Computed values

At the DFT (r2SCAN) level, TiFePt2 (space group P4/mmm) shows a local magnetic moment on Ti of -0.78 μB, a local magnetic moment on Fe of 2.86 μB and a local magnetic moment on Pt of 0.13 μB.

According to DFT (r2SCAN), MnAg3Zn4 (space group P4/mmm) has a local magnetic moment on Mn of 3.83 μB.

At the r2SCAN+rVV10 level, CuPS3 (space group C2/m) shows a local magnetic moment on Cu of 0.38 μB.

According to DFT (r2SCAN), Np6PuN12 (space group R-3) has a local magnetic moment on Np of 1.84 μB and a local magnetic moment on Pu of 2.93 μB.

At the DFT (r2SCAN) level, Fe2NiGa (space group I4/mmm) shows a local magnetic moment on Fe of 2.75 μB, a local magnetic moment on Ni of 0.43 μB and a local magnetic moment on Ga of -0.10 μB.

According to DFT (r2SCAN), CrPSe (space group P213) has a local magnetic moment on Cr of 2.85 μB, a local magnetic moment on P of -0.13 μB and a local magnetic moment on Se of -0.05 μB.

At the DFT (r2SCAN) level, Y2Sc3Pd2 (space group C2/m) shows a local magnetic moment on Y of 0.21 μB and a local magnetic moment on Pd of 0.05 μB.

At the r2SCAN+U level, Fr2LiMn3F12 (space group R-3) shows a local magnetic moment on Mn of 3.27 μB.

At the DFT (r2SCAN) level, CoNi6Rh (space group P4/mmm) shows a local magnetic moment on Co of 2.04 μB and a local magnetic moment on Rh of 0.79 μB.

At the DFT (r2SCAN) level, NaPtO3 (space group R-3) shows a local magnetic moment on Pt of 0.32 μB and a local magnetic moment on O of 0.18 μB.

According to r2SCAN+U, NiNpF6 (space group Fm-3m) has a local magnetic moment on Ni of 1.75 μB and a local magnetic moment on Np of 2.61 μB.

According to r2SCAN+rVV10, Tl3MnSe4 (space group I-43m) has a local magnetic moment on Mn of 2.58 μB and a local magnetic moment on Se of -0.11 μB.

At the DFT (r2SCAN) level, Sc5Si2As (space group I4/mcm) shows a local magnetic moment on As of -0.05 μB.

According to DFT (r2SCAN), Am2Pd2Zn (space group Immm) has a local magnetic moment on Am of 6.50 μB.

According to DFT (r2SCAN), B2 TiCo has a local magnetic moment on Ti of -0.27 μB and a local magnetic moment on Co of 1.40 μB.

At the DFT (r2SCAN) level, BaSr2CaNi (space group P4/mmm) shows a local magnetic moment on Ba of 0.15 μB, a local magnetic moment on Ca of -0.03 μB and a local magnetic moment on Ni of 0.36 μB.

According to r2SCAN+rVV10, La6Co2Ir (space group P-31m) has a local magnetic moment on Co of 0.04 μB.

According to r2SCAN+rVV10, C18H10Cl8CuF4N2S2 (space group P-1) has a local magnetic moment on N of 0.06 μB and a local magnetic moment on Cu of 0.58 μB.

According to DFT (r2SCAN), ScHfZr2 (space group R3m) has a local magnetic moment on Sc of 0.31 μB and a local magnetic moment on Hf of 0.04 μB.

According to r2SCAN+rVV10, KNaIrBr6 (space group P312) has a local magnetic moment on Ir of 0.49 μB and a local magnetic moment on Br of 0.05 μB.

At the DFT (r2SCAN) level, V2Co3Ni3 (space group Pmmm) shows a local magnetic moment on V of -1.05 μB.

According to r2SCAN+U, Ni2FePaO6 (space group R3) has a local magnetic moment on Fe of 3.99 μB and a local magnetic moment on Pa of 0.06 μB.

At the DFT (r2SCAN) level, KIr4O8 (space group I4/m) shows a local magnetic moment on Ir of 0.34 μB.

At the DFT (r2SCAN) level, ZrCr6P4 (space group P-6m2) shows a local magnetic moment on Zr of 0.03 μB.